Simulation summary

formula  symmetry  functional  mean Bader basin volume (Ca) [Å³]  mean Bader basin volume (S) [Å³]
rock-salt calcium sulfide  Fm3̄m, no. 225  r2SCAN  13.3  32.9